crystal	space group	system	theory	remark	result
metal-insulator-metal stack (amorphous SiO$_{2}$, TiN(001) electrodes, O excess of 1.7 atoms/nm²)	-	O atom (bonded to 2 Si at 1.61 to 1.66 Å with an angle of 138°; 2.4 Å from the defect's centre; 3.7 Å into the amorphous SiO2 from the electrode's outer plane) at an O vacancy (1.9 Å into the amorphous SiO2 from the electrode's outer plane) in a stack	PBEsol ΔSCF on r²SCAN geometries	atoms' shifts narrowly missed their lab check; one small model of the interface; the oxide's binding energies are probably too high	core-level O 1s binding energy (from the Fermi level, calibrated to one measured line) 531.69 eV
bare a-Al$_{2}$O$_{3}$ surface	-	C atom (in C2H5; bonded to 3 H and C) of reacted ZnEt2 (split into C2H5Zn (on O) and C2H5 (on Al)), θ = 0.90 nm⁻²	HSE06 ΔSCF on r²SCAN+rVV10 geometries	its lab check passed, but had no case like this; one small patch, and a learned potential made the glass; other products may be lower	core-level C 1s binding energy (from the vacuum level of the adsorbate-free surface, calibrated to one measured line) 290.12 eV
gallium aluminum antimonide (GaAlSb$_{2}$)	P$\bar{4}$m2, No. 115	nickel incorporated on the aluminum sublattice (NiAl), ordered phase of the alloy	r²SCAN+rVV10 with HSE06 band edges	this method missed its lab check	highest stable charge 0.00 e
pre-reactive complex for gas-phase ligand exchange between NbH$_{2}$Cl$_{3}$ and BH$_{3}$ to form NbH$_{3}$Cl$_{2}$ and BH$_{2}$Cl	-	singlet state	PBE0-D3(BJ)//ωB97X-D3(BJ)	not checked against measurements	enthalpy at 298 K relative to the separated reactants -181.4 kJ/mol
cleavage of the Sc–O bond by aqueous F⁻ in the ScF$_{2}$(H$_{2}$O)-OSc(OH)$_{2}$(H$_{2}$O) cluster model of Sc$_{2}$O$_{3}$	-	extra explicit waters: 3, etchant: 1 M, path: new group binds to the metal first	r²SCAN-D4/SMD//B3LYP-D4	this method missed its lab check; the change with temperature is unreliable; the metal has fewer neighbors than in many solids, so may react far more easily than its film; the metal may hold too few waters; ωB97M-V's barriers on metals are below measured ones; forms with a further bridge, which can be much lower, were left out	log10 of the Eyring rate per bond in s⁻¹ (80 °C, 1 mol/L of etchant) 6.2
fluorinated wurtzite ZnO(10-10), with 11.9 F per nm²	-	surface F atom (bonded to Zn, and to Ta of the adsorbate; 1.0 Å below the adsorbate-free surface's top heavy atom) beside reacted TaCl5 (split into Cl4Ta (on F, O and Zn) and Cl (on Zn)), coverage 0.75 per nm²	HSE06 ΔSCF on r²SCAN+rVV10 geometries	its lab check passed, but had no case like this; the surface is metastable, as it has a lower form; other products may be lower	core-level F 1s binding energy (from the vacuum level of the adsorbate-free surface, calibrated to one measured line) 692.12 eV
bare rutile GeO2(110)	-	etch step *GeBr2 + HBr(g) → *GeBr2-Br + H (on 1 O) (HBr splitting its H-Br bond; once the site has reacted with 2 HBr), 1.07 nm² cell	RPBE//r²SCAN+rVV10	not checked against measurements; sensitive to the slab's thickness	adsorption energy before reaction (negative if bound) 0.07 eV
amorphous In-Ga-Zn-O (In:Ga:Zn = 5:1:3)	-	O atom (bonded to 2 In, 1 Ga and 1 Zn; 2.59 Å from the defect) at an O vacancy holding two H (charge 0; as two H on metals; the missing O was bonded to 2 In, 1 Ga and 1 Zn; nearest metals Zn at 2.1 Å, Ga at 2.1 Å, In at 2.2 Å, In at 2.3 Å and In at 3.4 Å)	DFT (r2SCAN)	such values missed their lab check; a learned potential made the glass	quadrupole coupling C_Q of ¹⁷O 2.32 MHz; field-gradient asymmetry η 0.16
hydroxylated α-cristobalite SiO$_{2}$(101) (single silanols, 4.9 OH/nm²)	-	band of the skeletal bend at N bonded to two C and Si (mixed with the skeletal bend at Si bonded to two C, N and O; rock of CH3 bonded to C; one mode per cell) at the reacting site after the step O-H* + SiMe3(NEt2) → O-SiMe2(NEt2)* + CH4, cell covering 1.6 square nanometres	DFT-PBEsol	such values missed their lab check in r2SCAN+rVV10; the product may have lower forms	harmonic wavenumber 506 cm-1
wurtzite Zn0.67Mg0.33O with Sc on 8.33% of the cation sites and compensating vacancies on 4.17% of the cation sites	-	stress-free, one quasi-random Zn26Mg16Sc4O48 cell, lowest unconstrained path found for polarization reversal in 48 formula units	DFT-PBEsol	not checked against measurements; its saddle is one of uniform reversal	switching barrier 14.3 meV per formula unit
hexagonal La$_{2}$O$_{3}$	-	aluminum incorporated on the lanthanum sublattice paired with an oxygen vacancy (AlLa–VO), charge 0, at a 4-fold site of O, C1 but nearly Cs symmetry, local vibrational mode: the highest of 2, mainly a stretch of O-Al	DFT (r2SCAN)	its lab check passed, but had no case like this; may lie within the host's longitudinal optical band	harmonic wavenumber 580 cm-1
single germanium vacancy near the boundary between SiO$_{2}$ and (001) Si$_{0.75}$Ge$_{0.25}$ pseudomorphically strained to silicon	-	z = 4.7 Å into Si$_{0.75}$Ge$_{0.25}$, with z = 0 at interface 2, site surrounded by 1 Ge and 3 Si nearest neighbours	hybrid DFT (HSE06)	one site in one model; a nearby site is lower; a lower state of another sort isn't counted; the defect moves or rebonds away from this site; not converged with the cell's size; this method missed its lab check	effective correlation energy U (charge 0) 0.33 eV; effective correlation energy U (charge -1) 0.55 eV
4H-SiC(0001) with one Si–H bond at every outermost Si atom	-	band of the rock of CH3 bonded to N (mixed with the antisymmetric N-C stretch of CH3 bonded to N; the 2nd highest in wavenumber of 3 such; 4 modes per cell) at the reacting site after the step Si-H* + Hf(NMe2)4 → Si-Hf(NMe2)3* + HNMe2, cell covering 1.0 square nanometres	DFT-PBEsol	the product may have lower forms	harmonic wavenumber (intensity-weighted mean) 1107 cm-1
gas-phase oxidative addition Rh(EtCp) + HI → RhH(EtCp)I	-	-	ωB97X-D3(BJ)	-	I-H distance (broken bond, in the product) 2.86 Å; I-H Mayer bond order (broken bond, in the product) 0.03; Rh-I distance (new bond in the product) 2.54 Å; Rh-I Mayer bond order (new bond in the product) 0.97; Rh-H distance (new bond in the product) 1.56 Å; Rh-H Mayer bond order (new bond in the product) 0.90
NiSi2	Fm-3m	randomly placed Al atoms on Si sites, 5.8 per 100 lattice sites, or 9% of the Si sites	r²SCAN on PBEsol geometries	-	rough share of the projected density of states at the Fermi level (on Ni) 67 %; rough share of the projected density of states at the Fermi level (on Si) 32 %; rough share of the projected density of states at the Fermi level (on Al) 1 %
reaction Ir(EtCp)(chd)* + O* → Ir(cyclo[C(CH2CH2)CHCHCHCH])(chd)* + OH* on Ir(100)	-	chd: 1,3-cyclohexadiene	harmonic transition-state theory on rev-vdW-DF2	this method missed its lab check on barriers; an adsorbate's ring lies on the surface, and has nearly left its metal	log10 of the backward rate constant in s⁻¹ (300 °C, per site at unit coverages) -30.1
aqueous species Mo(C$_{2}$H$_{3}$O$_{2}$)(H$_{2}$O)$_{5}$²⁺	-	octahedral, quartet, ligand bound by 1 carboxyl O; ligand, in any protonation state: acetate	B3LYP-D4/C-PCM with no outer waters	-	highest harmonic wavenumber 3791 cm-1
fluorinated monoclinic HfO2(-111), with 18.3 F per nm²	-	one impact of a neutral 25 eV Xe atom, incident along the normal, aimed at a point 0.1 Å from the highest Hf atom, on a line that passes 0.54 Å from F 1.8 Å above the top and 0.10 Å from Hf at the top, slab at 0 K, depths below the host's highest atom, negative above it	r²SCAN molecular dynamics	the total energy wasn't well conserved; one trajectory, not a mean	kinetic energy of the slab (at 77.2 fs) 9.49 eV; kinetic energy of the slab (at 104.1 fs) 13.89 eV; kinetic energy of the slab (at 144.9 fs) 8.11 eV; kinetic energy of the slab (at 186.9 fs) 7.96 eV; kinetic energy of the slab (at 228 fs) 7.69 eV; kinetic energy of the slab (at 270 fs) 7.57 eV
gas-phase reaction between Ti(CH$_{3}$)Cl$_{3}$ and NH$_{2}$ yielding Ti(CH$_{2}$)Cl$_{3}$ and NH$_{3}$ by abstraction	-	-	transition-state theory with Eckart tunneling on PW6B95-D3(BJ)//ωB97X-D3(BJ)	not checked against measurements	log10 of the rate constant in cm³ molecule⁻¹ s⁻¹ (100 °C, high-pressure limit) -14.8; log10 of the rate constant in cm³ molecule⁻¹ s⁻¹ (200 °C, high-pressure limit) -14.5; log10 of the rate constant in cm³ molecule⁻¹ s⁻¹ (300 °C, high-pressure limit) -14.2; log10 of the rate constant in cm³ molecule⁻¹ s⁻¹ (400 °C, high-pressure limit) -14.0
HfZrO4	Pc	F on O's site next to Sr on Hf's site, an ordered alloy, in its lowest form at each charge	DD-r²SCAN	not checked against measurements	relaxation volume (charge -3, Fermi level at the valence band top) 16.1 Å³; relaxation volume (charge -3, Fermi level at the conduction band bottom) 9.6 Å³
baddeleyite (ZrO$_{2}$)	-	scandium incorporated on the zirconium sublattice paired with an oxygen vacancy (ScZr–VO), charge 0, spin 1/2, on the O site with 3 Zr at a mean 2.09 Å, about C1 symmetry, nucleus: O with 4 Zr at 2.11 to 2.28 Å, 4.97 Å from the atom with the most spin	r²SCAN on HSE06 geometries	the sign means little, as η is near 1	quadrupole coupling eQVzz/h of ¹⁷O -0.67 MHz
tantalum aluminum carbide (Ta$_{2}$AlC)	P6$_{3}$/mmc, No. 194	zinc incorporated on the carbon sublattice (ZnC)	PBEsol on r²SCAN geometries	not checked against measurements	solution energy (against bulk Zn and diamond) 5.42 eV
an NbOI2-type monolayer of TaOBr2	-	in a form with no polar shift, on its own relaxed lattice	DFT (r2SCAN)	not checked against measurements; it has no polar well	energy relative to the polar form 0.0 meV per 8-atom cell
zinc-blende AlAs	F-43m	Be on Al's site next to a vacancy of As, charge 0, atom: As with 1 Be at 2.22 Å and 3 Al at 2.45 to 2.46 Å, 2.2 Å from the defect	HSE06 ΔSCF on r²SCAN geometries	such values missed their lab check; one k-point can split like atoms by about 0.3 eV	core-level As 3d binding-energy shift (relative to the perfect crystal) -0.13 eV
SiH$_{2}$I$_{2}$ adsorbed on Co/Si-terminated CoSi(100) precovered with 0.6 iPr-dad per nm²	-	1.56 nm² cell, iPr-dad: 1,4-diisopropyl-1,4-diazabutadiene	rev-vdW-DF2	an adsorbed state may be short-lived; it may split as it lands	net Bader charge on the adsorbate -0.20 e; work function change on adsorption 0.24 eV; highest harmonic wavenumber of the adsorbate 2094 cm-1
H-terminated Si(100)-(2×1) with one H per dimer atom	-	reaction Si-H* + Sb(OEt)3 → Si-Sb(OEt)2* + EtOH (ligand exchange on a hydrogen-ended surface), cell cross-section 1.18 nm² parallel to the surface	HSE06-D3(BJ)//r²SCAN+rVV10	not checked against measurements; includes a rearrangement after desorption	desorption energy of the gaseous product -0.47 eV
HfSiO$_{4}$	I4$_{1}$/amd, No. 141	boron incorporated on the silicon sublattice paired with an oxygen vacancy (BSi–VO), charge 0, spin 1/2, about Cs symmetry, nucleus: Hf with 7 O at 2.10 to 2.29 Å, 3.61 Å from the atom with the most spin	DD-PBE0 on HSE06 geometries	hardly checked against measurements for such a metal; the orbital term is left out, and may be large; the isotropic part lacks core polarization	isotropic ¹⁷⁷Hf hyperfine coupling a 70.1 MHz; axial ¹⁷⁷Hf hyperfine coupling b (A∥ = a + 2b) 9.17 MHz
the reaction Si2H6* → 2 SiH3* on Ru(10-15) precovered with 8.9 O per nm²	-	1.35 nm² cell	optB88-vdW//rev-vdW-DF2	the same calculation in rev-vdW-DF2 missed its lab check on clean surfaces' barriers; it may split as it lands; the layer rearranges into a higher form than its reference, and a lower one may exist; the search may have missed a lower arrangement of the layer	activation barrier from the adsorbed reactant 0.57 eV
In-Ga-O in the amorphous phase (In:Ga at. ratio 3:1)	-	In atom (bonded to 6 O; to 5 O without the defect; 2.72 Å from the defect) at interstitial H (charge +1; as a hydroxyl; nearest metals In at 2.7 Å, In at 2.7 Å, In at 2.8 Å, Ga at 3.1 Å and In at 3.5 Å)	DFT (r2SCAN)	not checked against measurements; a learned potential made the glass; without the cell's charged background, about 0.2 eV higher per unit of positive charge; with the core hole its sign may differ	initial-state In 1s binding-energy shift (relative to its element's mean in the defect-free film) 0.12 eV; initial-state In 1s binding-energy shift (relative to the same atom without the defect) 0.26 eV
SiH$_{3}$SiH$_{2}$SiH$_{2}$* → SiH$_{2}$SiH$_{2}$* + SiH$_{3}$* on the Si-terminated HfSi(210) surface (b < c < a)	-	-	harmonic transition-state theory on r²SCAN+rVV10//rev-vdW-DF2	the same calculation in rev-vdW-DF2 missed its lab check on barriers; no saddle was found on the path	log10 of the backward rate constant in s⁻¹ (300 °C, per site at unit coverages) 6.2
free-standing 1H-WSe$_{2}$ monolayer with one top-face Se monovacancy and a single Ar atom on the sheet	-	-	r²SCAN+rVV10	bonds of the sheet break open; new bonds form within the sheet	zero-point correction to the energy relative to the free gas (at the transition state for passing through) 0.034 eV
amorphous In-Ga-Zn oxide (In:Ga:Zn = 1:1:4)	-	Zn atom (bonded to 4 O; 3.88 Å from the defect) at an O vacancy (charge +2; the missing O was bonded to 1 In and 2 Zn; nearest metals Zn at 1.9 Å, Zn at 2.2 Å, Zn at 2.6 Å, In at 3.0 Å and In at 3.4 Å)	HSE06 on r²SCAN geometries	such values missed their lab check; a learned potential made the glass	quadrupole coupling C_Q of ⁶⁷Zn -15.9 MHz